Relaxed structures from a DFT study of cyclo[C(CH3)CH2CH2CH2CH] adsorbed on Ir(100)

They can include metastable forms and reference structures, such as a clean host or a free molecule. Learned potentials proposed many of the starting structures, and made any amorphous part.

A slab (C6H10Ir80), relaxed in rev-vdW-DF2 with the first 48 atoms held:
96
Lattice="10.9144 0 0 0 10.9144 0 0 0 25" pbc="T T F"
Ir 0 0 6
Ir 2.729 0 6
Ir 5.457 0 6
Ir 8.186 0 6
Ir 0 2.729 6
Ir 2.729 2.729 6
Ir 5.457 2.729 6
Ir 8.186 2.729 6
Ir 0 5.457 6
Ir 2.729 5.457 6
Ir 5.457 5.457 6
Ir 8.186 5.457 6
Ir 0 8.186 6
Ir 2.729 8.186 6
Ir 5.457 8.186 6
Ir 8.186 8.186 6
Ir 1.364 1.364 7.929
Ir 4.093 1.364 7.929
Ir 6.822 1.364 7.929
Ir 9.55 1.364 7.929
Ir 1.364 4.093 7.929
Ir 4.093 4.093 7.929
Ir 6.822 4.093 7.929
Ir 9.55 4.093 7.929
Ir 1.364 6.822 7.929
Ir 4.093 6.822 7.929
Ir 6.822 6.822 7.929
Ir 9.55 6.822 7.929
Ir 1.364 9.55 7.929
Ir 4.093 9.55 7.929
Ir 6.822 9.55 7.929
Ir 9.55 9.55 7.929
Ir 0 0 9.859
Ir 2.729 0 9.859
Ir 5.457 0 9.859
Ir 8.186 0 9.859
Ir 0 2.729 9.859
Ir 2.729 2.729 9.859
Ir 5.457 2.729 9.859
Ir 8.186 2.729 9.859
Ir 0 5.457 9.859
Ir 2.729 5.457 9.859
Ir 5.457 5.457 9.859
Ir 8.186 5.457 9.859
Ir 0 8.186 9.859
Ir 2.729 8.186 9.859
Ir 5.457 8.186 9.859
Ir 8.186 8.186 9.859
Ir 1.364 1.367 11.815
Ir 4.092 1.368 11.815
Ir 6.821 1.357 11.811
Ir 9.55 1.366 11.815
Ir 1.363 4.09 11.831
Ir 4.088 4.1 11.834
Ir 6.82 4.094 11.816
Ir 9.552 4.099 11.834
Ir 1.364 6.821 11.83
Ir 4.093 6.819 11.83
Ir 6.821 6.824 11.818
Ir 9.551 6.818 11.832
Ir 4.097 9.549 11.814
Ir 9.547 9.548 11.814
Ir 1.365 9.551 11.81
Ir 6.821 9.551 11.815
Ir 5.456 0 13.639
Ir 8.187 -0.001 13.64
Ir 5.47 2.726 13.633
Ir 8.172 2.725 13.632
Ir 5.468 5.456 13.646
Ir 8.175 5.456 13.645
Ir -0.001 8.206 13.636
Ir 2.734 8.201 13.633
Ir 5.459 8.187 13.639
Ir 8.182 8.188 13.637
Ir -0.001 10.907 13.635
Ir 2.728 10.905 13.636
Ir 2.748 2.698 13.656
Ir 10.895 2.699 13.652
Ir 0.015 5.451 13.704
Ir 2.707 5.451 13.698
H 0.006 3.168 15.654
H 2.697 3.151 15.678
C 2.091 5.295 15.735
C 0.567 5.334 15.779
H 0.395 7.485 16.134
H 2.546 6.195 16.183
C 0.142 4.004 16.421
C 2.533 4.005 16.424
C 0.001 6.532 16.535
H 9.818 6.567 16.484
H 3.498 4.093 16.942
H 10.084 4.062 16.931
C 1.336 3.6 17.292
H 1.334 2.536 17.569
H 0.3 6.475 17.6
H 1.334 4.194 18.223

A slab (C6H10Ir80), relaxed in rev-vdW-DF2 with the first 48 atoms held:
96
Lattice="10.9144 0 0 0 10.9144 0 0 0 25" pbc="T T F"
Ir 0 0 6
Ir 2.729 0 6
Ir 5.457 0 6
Ir 8.186 0 6
Ir 0 2.729 6
Ir 2.729 2.729 6
Ir 5.457 2.729 6
Ir 8.186 2.729 6
Ir 0 5.457 6
Ir 2.729 5.457 6
Ir 5.457 5.457 6
Ir 8.186 5.457 6
Ir 0 8.186 6
Ir 2.729 8.186 6
Ir 5.457 8.186 6
Ir 8.186 8.186 6
Ir 1.364 1.364 7.929
Ir 4.093 1.364 7.929
Ir 6.822 1.364 7.929
Ir 9.55 1.364 7.929
Ir 1.364 4.093 7.929
Ir 4.093 4.093 7.929
Ir 6.822 4.093 7.929
Ir 9.55 4.093 7.929
Ir 1.364 6.822 7.929
Ir 4.093 6.822 7.929
Ir 6.822 6.822 7.929
Ir 9.55 6.822 7.929
Ir 1.364 9.55 7.929
Ir 4.093 9.55 7.929
Ir 6.822 9.55 7.929
Ir 9.55 9.55 7.929
Ir 0 0 9.859
Ir 2.729 0 9.859
Ir 5.457 0 9.859
Ir 8.186 0 9.859
Ir 0 2.729 9.859
Ir 2.729 2.729 9.859
Ir 5.457 2.729 9.859
Ir 8.186 2.729 9.859
Ir 0 5.457 9.859
Ir 2.729 5.457 9.859
Ir 5.457 5.457 9.859
Ir 8.186 5.457 9.859
Ir 0 8.186 9.859
Ir 2.729 8.186 9.859
Ir 5.457 8.186 9.859
Ir 8.186 8.186 9.859
Ir 1.355 1.357 11.836
Ir 4.091 1.369 11.809
Ir 6.823 1.371 11.808
Ir 9.56 1.357 11.833
Ir 1.364 4.089 11.817
Ir 4.097 4.092 11.812
Ir 6.819 4.094 11.814
Ir 9.551 4.089 11.817
Ir 1.358 6.824 11.833
Ir 4.087 6.822 11.815
Ir 6.825 6.82 11.815
Ir 9.554 6.822 11.834
Ir 4.093 9.549 11.81
Ir 9.552 9.546 11.835
Ir 1.366 9.55 11.835
Ir 6.821 9.553 11.808
Ir 2.749 0.019 13.629
Ir 5.455 0.001 13.633
Ir 8.158 0.022 13.626
Ir 2.73 2.73 13.636
Ir 5.457 2.727 13.637
Ir 8.184 2.734 13.634
Ir 10.913 2.737 13.649
Ir 0.002 5.443 13.645
Ir 2.733 5.441 13.634
Ir 8.184 5.449 13.638
Ir 5.457 5.458 13.639
Ir 5.465 8.187 13.631
Ir 8.16 8.178 13.646
Ir 0.016 8.184 13.714
Ir 2.77 8.177 13.652
Ir 10.903 10.872 13.721
H 2.472 8.711 15.654
H 8.281 8.751 15.709
C 0.255 8.655 15.811
C 10.875 10.143 15.768
H 8.875 0.193 16.052
H 0.787 10.757 16.163
H 1.772 7.175 16.33
C 1.64 8.264 16.283
H 9.839 6.977 16.404
C 9.544 10.353 16.512
C 8.901 8.969 16.628
C 10.081 8.011 16.69
H 1.841 8.688 17.287
H 8.196 8.876 17.467
H 9.776 10.738 17.524
H 10.472 7.98 17.727

A slab (C6H10Ir80), relaxed in rev-vdW-DF2 with the first 48 atoms held:
96
Lattice="10.9144 0 0 0 10.9144 0 0 0 25" pbc="T T F"
Ir 0 0 6
Ir 2.729 0 6
Ir 5.457 0 6
Ir 8.186 0 6
Ir 0 2.729 6
Ir 2.729 2.729 6
Ir 5.457 2.729 6
Ir 8.186 2.729 6
Ir 0 5.457 6
Ir 2.729 5.457 6
Ir 5.457 5.457 6
Ir 8.186 5.457 6
Ir 0 8.186 6
Ir 2.729 8.186 6
Ir 5.457 8.186 6
Ir 8.186 8.186 6
Ir 1.364 1.364 7.929
Ir 4.093 1.364 7.929
Ir 6.822 1.364 7.929
Ir 9.55 1.364 7.929
Ir 1.364 4.093 7.929
Ir 4.093 4.093 7.929
Ir 6.822 4.093 7.929
Ir 9.55 4.093 7.929
Ir 1.364 6.822 7.929
Ir 4.093 6.822 7.929
Ir 6.822 6.822 7.929
Ir 9.55 6.822 7.929
Ir 1.364 9.55 7.929
Ir 4.093 9.55 7.929
Ir 6.822 9.55 7.929
Ir 9.55 9.55 7.929
Ir 0 0 9.859
Ir 2.729 0 9.859
Ir 5.457 0 9.859
Ir 8.186 0 9.859
Ir 0 2.729 9.859
Ir 2.729 2.729 9.859
Ir 5.457 2.729 9.859
Ir 8.186 2.729 9.859
Ir 0 5.457 9.859
Ir 2.729 5.457 9.859
Ir 5.457 5.457 9.859
Ir 8.186 5.457 9.859
Ir 0 8.186 9.859
Ir 2.729 8.186 9.859
Ir 5.457 8.186 9.859
Ir 8.186 8.186 9.859
Ir 1.365 1.367 11.817
Ir 4.092 1.365 11.817
Ir 6.824 1.369 11.811
Ir 9.55 1.367 11.814
Ir 1.375 4.108 11.829
Ir 4.091 4.101 11.826
Ir 6.821 4.089 11.81
Ir 9.551 4.088 11.808
Ir 1.364 6.825 11.835
Ir 4.088 6.821 11.836
Ir 6.82 6.824 11.805
Ir 9.552 6.822 11.806
Ir 1.376 9.537 11.843
Ir 4.082 9.538 11.843
Ir 6.818 9.556 11.808
Ir 9.554 9.555 11.809
Ir 2.73 0.02 13.641
Ir 5.467 0.015 13.632
Ir 8.185 0 13.637
Ir 10.908 0.01 13.636
Ir -0.001 2.727 13.636
Ir 2.728 2.728 13.642
Ir 5.459 2.728 13.638
Ir 8.186 2.73 13.635
Ir 5.482 5.449 13.63
Ir 10.884 5.442 13.629
Ir 8.184 5.46 13.632
Ir 5.501 8.18 13.637
Ir 8.186 8.187 13.625
Ir 10.874 8.197 13.645
Ir 2.724 5.444 13.689
Ir 2.74 8.216 13.79
C 2.676 6.749 15.695
H 0.063 8.051 15.725
H 5.199 8.073 15.84
H 3.532 6.076 15.884
C 2.998 8.183 15.904
H 0.71 5.71 15.953
C 1.374 6.456 16.439
C 4.369 8.572 16.405
H 4.527 9.659 16.351
H 1.6 9.823 16.387
C 0.704 7.813 16.628
C 1.858 8.805 16.72
H 1.655 6.023 17.42
H 0.002 7.85 17.473
H 4.49 8.25 17.458
H 2.203 8.882 17.769

A slab (C6H10Ir80), relaxed in rev-vdW-DF2 with the first 48 atoms held:
96
Lattice="10.9144 0 0 0 10.9144 0 0 0 25" pbc="T T F"
Ir 0 0 6
Ir 2.729 0 6
Ir 5.457 0 6
Ir 8.186 0 6
Ir 0 2.729 6
Ir 2.729 2.729 6
Ir 5.457 2.729 6
Ir 8.186 2.729 6
Ir 0 5.457 6
Ir 2.729 5.457 6
Ir 5.457 5.457 6
Ir 8.186 5.457 6
Ir 0 8.186 6
Ir 2.729 8.186 6
Ir 5.457 8.186 6
Ir 8.186 8.186 6
Ir 1.364 1.364 7.929
Ir 4.093 1.364 7.929
Ir 6.822 1.364 7.929
Ir 9.55 1.364 7.929
Ir 1.364 4.093 7.929
Ir 4.093 4.093 7.929
Ir 6.822 4.093 7.929
Ir 9.55 4.093 7.929
Ir 1.364 6.822 7.929
Ir 4.093 6.822 7.929
Ir 6.822 6.822 7.929
Ir 9.55 6.822 7.929
Ir 1.364 9.55 7.929
Ir 4.093 9.55 7.929
Ir 6.822 9.55 7.929
Ir 9.55 9.55 7.929
Ir 0 0 9.859
Ir 2.729 0 9.859
Ir 5.457 0 9.859
Ir 8.186 0 9.859
Ir 0 2.729 9.859
Ir 2.729 2.729 9.859
Ir 5.457 2.729 9.859
Ir 8.186 2.729 9.859
Ir 0 5.457 9.859
Ir 2.729 5.457 9.859
Ir 5.457 5.457 9.859
Ir 8.186 5.457 9.859
Ir 0 8.186 9.859
Ir 2.729 8.186 9.859
Ir 5.457 8.186 9.859
Ir 8.186 8.186 9.859
Ir 1.365 1.365 11.816
Ir 4.096 1.369 11.836
Ir 6.818 1.364 11.835
Ir 9.545 1.373 11.834
Ir 1.363 4.094 11.819
Ir 4.094 4.087 11.833
Ir 6.824 4.094 11.831
Ir 9.545 4.086 11.838
Ir 1.364 6.824 11.814
Ir 4.087 6.823 11.81
Ir 6.823 6.825 11.808
Ir 9.556 6.819 11.811
Ir 1.366 9.547 11.814
Ir 4.092 9.554 11.815
Ir 6.824 9.552 11.812
Ir 9.555 9.551 11.811
Ir 0.008 2.726 13.648
Ir 2.714 2.729 13.646
Ir 0.004 5.459 13.637
Ir 2.724 5.461 13.638
Ir 5.45 5.486 13.625
Ir 8.189 5.481 13.636
Ir 2.73 8.186 13.639
Ir 5.458 8.184 13.633
Ir 8.188 8.181 13.634
Ir 10.913 8.185 13.639
Ir 0.008 10.912 13.635
Ir 2.722 10.912 13.637
Ir 5.447 10.885 13.648
Ir 8.207 10.886 13.637
Ir 8.154 2.714 13.717
Ir 5.469 2.75 13.697
H 5.853 0.155 15.749
H 8.227 0.534 15.836
C 7.526 2.674 15.8
C 6.045 2.995 15.751
H 5.837 4.058 15.957
H 8.241 4.723 16.122
C 7.618 1.262 16.433
H 4.274 1.874 16.484
H 9.432 3.463 16.54
C 6.183 0.768 16.641
C 8.36 3.709 16.55
C 5.339 2.036 16.707
H 8.155 1.335 17.396
H 6.068 0.093 17.501
H 8.021 3.753 17.605
H 5.399 2.473 17.724
